DFT results

- C18H17Cl2NO5 (P1): r²SCAN+rVV10 shortest C–H distance 1.08 Å, shortest C–O distance 1.21 Å, shortest O–N distance 1.23 Å, shortest C–C distance 1.38 Å, shortest C–Cl distance 1.80 Å
- BaIr2In2 (I4/mmm, no. 139): r2SCAN meta-GGA shortest Ir–Ir distance 2.45 Å, shortest Ir–In distance 2.78 Å, shortest Ba–Ir distance 3.47 Å
- Lu2Co2O7 (I41/a, no. 88): r²SCAN+U shortest Co–O distance 1.87 Å, shortest Lu–O distance 2.10 Å
- NaBaBiHfO6 (F-43m, no. 216): r2SCAN meta-GGA shortest Hf–O distance 2.06 Å, shortest Bi–O distance 2.08 Å, shortest Ba–O distance 2.93 Å, shortest Na–O distance 2.93 Å
- C8H5F6NO4S2 (Fdd2, no. 43): r²SCAN+rVV10 shortest C–H distance 1.08 Å, shortest C–F distance 1.32 Å, shortest C–C distance 1.39 Å, shortest O–S distance 1.42 Å, shortest C–N distance 1.46 Å
- C8H10O5 (P21): r²SCAN+rVV10 shortest H–O distance 0.98 Å, shortest C–H distance 1.08 Å, shortest C–O distance 1.21 Å, shortest C–C distance 1.34 Å
- Na3LiCe3S8 (R-3m, no. 166): r2SCAN meta-GGA shortest Ce–S distance 2.70 Å, shortest Li–S distance 2.76 Å, shortest Na–S distance 2.88 Å
- InSb3 (Amm2, no. 38): r²SCAN+rVV10 shortest Sb–Sb distance 2.83 Å, shortest In–Sb distance 2.90 Å
- Sc6Pd2Zn (Immm): r2SCAN meta-GGA shortest Sc–Pd distance 2.61 Å, shortest Sc–Zn distance 2.86 Å
- SrAg2NpCl8 (P-1, no. 2): r²SCAN+rVV10 shortest Ag–Cl distance 2.48 Å, shortest Np–Cl distance 2.58 Å, shortest Sr–Cl distance 2.84 Å
- Hf2CuAs (P21/m, no. 11): r2SCAN meta-GGA shortest Cu–As distance 2.41 Å, shortest Hf–Cu distance 2.70 Å
- Ag2S2O7 (C2/m, no. 12): r2SCAN meta-GGA shortest S–O distance 1.45 Å, shortest Ag–O distance 2.41 Å